First-principles data

With RPBE on r²SCAN geometries, we obtain for Fe impurity in HfN (No. 225) (rich limits set by the pure elements or spontaneous vacancies, ignoring other compounds) (remark: the same calculation in r2SCAN missed its lab check) a Hf-rich equilibrium activation enthalpy of diffusion via V_Hf, with its most stable site as the zero of energy of 3.58 eV, an equilibrium activation energy for diffusion by the N vacancy mechanism, relative to its most stable site (Hf-rich limit) of 2.72 eV, an equilibrium activation energy for diffusion by the Hf vacancy mechanism, relative to its most stable site (N-rich limit) of 2.82 eV and a N-rich equilibrium activation enthalpy of diffusion via V_N, with its most stable site as the zero of energy of 5.02 eV.

Calculations on Mg impurity in B₂Hf (No. 191) (rich limits set by the pure elements or spontaneous vacancies, ignoring other compounds) with optB86b-vdW on r²SCAN geometries (remark: the same calculation in r2SCAN missed its lab check; may not be converged with the cell's size; this route is in doubt) yield a Hf-rich equilibrium activation enthalpy of diffusion via V_Hf, with its most stable site as the zero of energy of 10.78 eV and an equilibrium activation energy for diffusion by the Hf vacancy mechanism, relative to its most stable site (B-rich limit) of 7.66 eV.

Calculations on Sc impurity in CHf (No. 225) (rich limits set by the pure elements or spontaneous vacancies, ignoring other compounds) with RPBE on r²SCAN geometries (remark: the same calculation in r2SCAN missed its lab check; this route is in doubt) yield a Hf-rich equilibrium activation enthalpy of diffusion via V_Hf, with its most stable site as the zero of energy of 12.13 eV and an equilibrium activation energy for diffusion by the Hf vacancy mechanism, relative to its most stable site (C-rich limit) of 11.01 eV.